MgNi2Al (Fm-3m, no. 225) was studied in rSCAN, where its volume per atom equals 12.5 Å3/atom. Ba3Sr2N2S2 (Cm) was studied in r²SCAN+SOC, where its volume per atom equals 28.4 Å3/atom. FeCo3Sn8 (P422, no. 89) was studied in PET-OMat-S (machine-learned potential), where its volume per atom equals 18.7 Å3/atom. Within HSE, CaMn2As2 (P-3m1, no. 164) (remark: not the ground state) is found to have a volume per atom of 23.0 Å3/atom. Within GGA-PBEsol, HfZrRh4 (F-43m, no. 216) is found to have a volume per atom of 16.0 Å3/atom. Cu2CrS4 (I-42m) (at 2 GPa) was studied in r²SCAN+rVV10, where its volume per atom equals 18.3 Å3/atom. Within r²SCAN, La3FeBi (R3m, no. 160) is found to have a volume per atom of 29.3 Å3/atom. Ir5Rh3 (P4/mmm, no. 123) was studied in r²SCAN, where its volume per atom equals 14.0 Å3/atom. Within rev-vdW-DF2, CsRb2Au3Bi2 (R-3m, no. 166) is found to have a volume per atom of 34.5 Å3/atom. Within HSE, RaSrBiAsO6 (R3, no. 146) is found to have a volume per atom of 14.3 Å3/atom. Within SCAN+rVV10, Hf2ZrSeTe5 (P3m1, no. 156) (under 8 GPa pressure) is found to have a volume per atom of 24.6 Å3/atom. Within r²SCAN+rVV10, Ba10SbP7 (C2, no. 5) is found to have a volume per atom of 33.4 Å3/atom. Within r²SCAN, weberite-type La3TaO7 (Cmcm) is found to have a volume per atom of 15.0 Å3/atom. AsSeCl (P3m1, no. 156) (ε_biax = +1.5% in the (0001) plane) was studied in rVV10, where its volume per atom equals 25.1 Å3/atom. Within GGA-PBEsol, Fr2RhF5 (P4/mmm, no. 123) is found to have a volume per atom of 22.6 Å3/atom. Within GGA-PBEsol, Ga5N2As3 (R3m, no. 160) is found to have a volume per atom of 17.9 Å3/atom.